{"formula": "gaseous TaF5(C2H4)", "case": "name: (ethylene)pentafluorotantalum", "xc": "B2GP-PLYP-D3(BJ)//ωB97X-D3(BJ)", "remark": "not checked against measurements", "VIE [eV]": 11.95, "vertical electron affinity (VEA) [eV]": 0.36, "EA_adiab [eV]": 1.65, "VDE (anion) [eV]": 2.88}
{"formula": "C adlayer on the mixed Co/Si-terminated CoSi2(110) surface", "case": "lateral cell area: 1.21 nm²", "xc": "RPBE//rev-vdW-DF2", "remark": "not checked against measurements; the surface itself rearranges; at best metastable in rev-vdW-DF2", "mean formation energy per adsorbate at 9.1 per nm², against CH4(g) and H2(g) [eV]": 2.83}
{"formula": "gaseous MoCl3(NCMe)", "case": "name: (acetonitrile)trichloromolybdenum", "xc": "ωB97M-V//ωB97X-D3(BJ)", "Mo 4d AO contribution to the excess-electron MO (optimized anion) [%]": 68, "Cl 3p AO contribution to the excess-electron MO (optimized anion) [%]": 26, "excess-electron orbital RMS radius (optimised anion) [Å]": 1.8}
{"formula": "baddeleyite-type hafnium dioxide", "case": "hafnium-site nickel, charge -1, spin 1/2, about C1 symmetry, nucleus: O with 1 Ni at 1.86 Å and 2 Hf at 2.05 to 2.06 Å, 1.86 Å from the atom with the most spin", "xc": "r2SCAN on HSE06 geometries", "remark": "the ground state is unsure; in a test radical the isotropic part was over 25% off the all-electron value", "isotropic part of the ¹⁷O hyperfine tensor [MHz]": -9.66, "¹⁷O dipolar hyperfine coupling T (A∥ = a_iso + 2T) [MHz]": 3.30}
{"formula": "cobalt monosilicide", "sg": "P213", "case": "cobalt-site germanium", "xc": "LAK + defect scattering theory", "remark": "not checked against measurements; only the initial slope, as a whole at.% may add far less; may not be converged with the cell's size", "residual resistivity per atomic percent in the dilute limit [μΩ cm per at.%]": 3620}
{"formula": "reaction in which water breaks the Si-F bond of aqueous SiH3-F", "case": "neat H₂O, associative path, 3 added explicit H₂O", "xc": "r2SCAN-D4/SMD//B3LYP-D4", "remark": "this method missed its lab check; no saddle was found, so a constrained structure stands in for it; in ωB97M-V/SMD it lies below a neighboring minimum, so is no barrier from that side", "free energy of the Si–O bond-forming transition state TS1 relative to the isolated reactants at 25 °C [kJ mol⁻¹]": 19.1}
{"formula": "H2 adsorbed on Ru(0001) precovered with 1.3 (EtCp) per nm²", "case": "1.59 nm² cell", "xc": "rev-vdW-DF2", "remark": "an adsorbed state may be short-lived", "d(H_ads–Ru_surf), shortest [Å]": 1.72, "intra-adsorbate H–H bond length [Å]": 0.95}
{"formula": "gas-phase reaction ZrMe → Zr + Me", "xc": "a collision-limit estimate on ωB97M(2)//PBE0-D3(BJ)", "remark": "not checked against measurements; a ground state's spin is unsure; spin-orbit coupling is treated only roughly", "upper-limit estimate of log10(k∞ / s⁻¹) at T = 200 °C": -11.8, "upper-limit estimate of log10(k∞ / s⁻¹) at T = 300 °C": -7.0, "upper-limit estimate of log10(k∞ / s⁻¹) at T = 400 °C": -3.7}
{"formula": "sinoite (disilicon dinitride oxide)", "case": "hydrogen interstitial, spin magnetic moments of 0 and 1 μB in charge states +1 and 0, respectively", "xc": "HISS + one-dimensional multiphonon theory with HSE06 coupling", "remark": "a lower electronic state was found; one charge is never the lowest (negative U); the carrier changes its orbital on the way; one vibration describes it poorly; from an extrapolated curve; other routes probably dominate; such values missed their lab check badly, and real capture can be far faster", "electron capture cross-section σn at 300 K via direct multiphonon emission, defect charge q = +1 before capture [cm²]": 4.1e-15}
{"formula": "bare α-Al2O3(0001)", "case": "ordered monolayer of the carboxylic acid C3H6O2 (R-COOH → RCOO* + H*, R = ethyl, H* on a surface anion), 2.56 molecules per nm², 1 per cell", "xc": "optB88-vdW on rev-vdW-DF2 geometries", "remark": "this kind of calculation missed its lab check; such changes were mostly too negative", "change in work function after coating, taken as the vacuum-level step with band bending neglected [eV]": -0.48}
{"formula": "O interstitial in amorphous In-Ga-Zn-O (In:Ga:Zn = 3:2:1)", "case": "at a site where it rests at charge 0 as a peroxide ion, with O bonded to Ga at 1.94 Å, Ga at 2.00 Å, and O bonded to Zn at 1.97 Å, Zn at 2.35 Å", "xc": "HISS", "remark": "a learned potential made the glass; not checked against measurements, and a related check on crystals missed; a single hole may be bound too weakly; one site in one model", "correlation energy U [eV]": -0.21}
{"formula": "C-type dysprosium(III) oxide", "case": "oxygen-site hydrogen", "xc": "DFT-r2SCAN", "number of unpaired electrons per defect of charge +1": 0.0, "number of unpaired electrons per defect of charge 0": 1, "number of unpaired electrons per defect of charge -1": 0.0}